At the HSE06 level, Al₂B₃N₅ [I4̄m2, no. 119] (+1% biaxial strain in the (100) plane) shows a cell parameter along the c axis of 20.25 Å, a crystal density of 3.412 g/cm³, a mean nearest-neighbor separation of 1.683 Å, a shortest Al nearest-neighbour distance of 1.823 Å, a distance from Al to its farthest first-shell neighbor of 1.839 Å and an ε_zz (z normal to the (100) plane) of -0.303 %.
As measured, unstrained PbO2 (rutile, P42/mnm) has a = 4.946, c = 3.379 Å. As measured, unstrained PbO2 (β, P42/mnm) has a density of 9.375 g/cm³ (single crystal). At the r2SCAN level, β-PbO₂ (-0.75% uniaxial strain along [100]) shows a cell parameter along the c axis of 3.409 Å, a crystal density of 9.403 g/cm³, a mean nearest-neighbor separation of 2.163 Å, a shortest O nearest-neighbour distance of 2.163 Å, a distance from O to its farthest first-shell neighbor of 2.179 Å and an average strain perpendicular to the loading direction of 0.295 %.
As measured, unstrained SiC (10H, P3m1) has a = 3.08, c = 25.18 Å. As measured, unstrained SiC (4-layer polytype, P63mc) has a density of 3.2 g/cm³ (ceramic, sintered, mixed 4H/6H, powder with 1.69 wt% O). According to r2SCAN, 10H-SiC [P3m1, no. 156] (+0.5% biaxial strain in the (10-10) plane) has a cell parameter along the c axis of 25.31 Å, a crystal density of 3.195 g/cm³, a mean nearest-neighbor separation of 1.886 Å, a shortest Si nearest-neighbour distance of 1.885 Å, a distance from Si to its farthest first-shell neighbor of 1.902 Å and an ε_zz (z normal to the (101̄0) plane) of -0.150 %.
According to PBEsol, ScGaIn2S6 [Pm] (remark: doubtful) has a cell parameter along the c axis of 10.38 Å.
At the r2SCAN level, InBP₂ [R3m, no. 160] (+1.2% uniaxial strain along [1-100]) shows a cell parameter along the c axis of 18.79 Å, a crystal density of 4.229 g/cm³, a mean nearest-neighbor separation of 2.128 Å, a shortest P nearest-neighbour distance of 1.938 Å, a distance from P to its farthest first-shell neighbor of 2.244 Å and an average strain perpendicular to the loading direction of -0.280 %.
At the r2SCAN level, CaCu2P2 [P-3m1] (remark: doubtful: two programs disagree under PBEsol) shows a cell parameter along the c axis of 6.744 Å.
At the r2SCAN level, Cu2CdTiS4 [I-42m] (-0.5% uniaxial strain along [100]) shows a cell parameter along the c axis of 10.62 Å, a crystal density of 4.301 g/cm³, a mean nearest-neighbor separation of 2.324 Å, a shortest Ti nearest-neighbour distance of 2.291 Å, a distance from Ti to its farthest first-shell neighbor of 2.291 Å and an average strain perpendicular to the loading direction of 0.213 %.
At the r2SCAN level, CsRbAuF₆ [Cm, no. 8] (+2% biaxial strain in the (010) plane) (remark: doubtful: two programs disagree under PBEsol) shows a cell parameter along the c axis of 5.015 Å, a shortest Rb nearest-neighbour distance of 2.964 Å and a distance from Rb to its farthest first-shell neighbor of 3.207 Å.